Simulation summary

LDA (VWN) run on Al2 Ga1 Ni3 Zn1 (space group C2/m) (remark: doubtful: it includes the strain energy of another functional's geometry) finished: energy of mixing from Ni3Zn3Ga and Ni3Al3Ga in the R-3m structure = 1.732 meV/atom